PBEsol gives a (100) slab of AlIn₂ScN₄ in #82 (12.0-Å-thick slab) an E_vac − E_CBM of 5.08 eV.
PBEsol gives Au8Ag in I4/mmm an incompressibility of 169 GPa.
r2SCAN gives Rh₆SrSb₃As in #187 a density of states within about 0.4 eV of the Fermi energy of 0.450 states/eV per atom.
PET-OMat-S (machine-learned potential) predicts that Hf substituting for Lu in LuCuPbSe3 in Cmcm (1 in 6) has a substitution energy E_sub of 1.47 eV.